r2SCAN+rVV10 predicts that the etch step (*O)2Si(OH)2 + HF(g) + H2O(g) → (*O)SiF(OH)2 + *OH + H2O(g) (HF breaking the Si-O back bond, with H2O as the proton's relay) on amorphous SiO2 with 4.1 OH per nm² (at a site where one Si atom starts bonded to O at 1.60, O at 1.63, O at 1.64, O at 1.64 Å, 1.45 nm² cell) (remark: one patch of a glass that a learned potential made; one site of one small amorphous model; the surface is metastable, as it has a lower form) has an atomic charge of the reacting Si atom at the transition state from Bader analysis of 3.35 e and an atomic charge of the reacting F atom at the transition state from Bader analysis of -0.85 e.